Calculated properties

In the lab, unstrained CaF2 (fluorite, Fm-3m) shows a smallest direct gap of 11.7 eV (single crystal, Γ15-Γ1 interband transition, above exciton peak, reflection spectra). CaF2 (Fm-3m) (+2% biaxial strain in the (001) plane, other dimensions held) was studied in GW (G₀W₀@PBE), where its calculated direct band gap equals 10.55 eV.
Within HSE06@PBE, a 2D sheet of MoW2Te2SSe3 (biaxially strained in plane by +0.75%) is found to have a calculated direct band gap of 1.798 eV.